HSE06 on r2SCAN geometries predicts that an In atom (bonded to 5 O; to 6 O without the defect; 2.62 Å from the defect) at an O vacancy (charge +2; the missing O was bonded to 1 In, 1 Ga and 1 Zn; nearest metals In at 2.6 Å, Zn at 2.7 Å, Zn at 2.8 Å, Ga at 2.9 Å and In at 3.1 Å) in amorphous InGaZnO4 generated with a cooling rate of 270 K/ps (remark: such values missed their lab check, which had only other elements; a learned potential made the glass; includes a lasting rearrangement of the glass) has a C_Q(¹¹⁵In) of 321 MHz.